HSE06 on r2SCAN geometries gives a Ga atom (neighbours O at 1.82, 1.84 and 1.87 Å; nearest metal Zn at 2.89 Å; 1.75 Å from the defect) with the most spin in its sphere at an O vacancy holding one H (charge 0; as H on metal; the missing O was bonded to 1 Ga and 2 Zn; nearest metals Ga at 1.7 Å, Zn at 1.8 Å, Zn at 1.8 Å, In at 3.1 Å and Zn at 3.5 Å) in amorphous InGaZnO4 of low density (5.24 g/cm³) (remark: a learned potential made the glass; it may ionize in a larger cell; this form is never the stable one in HSE06) a spin-up minus spin-down s-electron count in the atomic PAW sphere of 0.063 electrons, a np↑ − np↓ within the atomic PAW sphere of 0.084 electrons and an atomic d spin population ρd within the PAW radius of 0.012 electrons.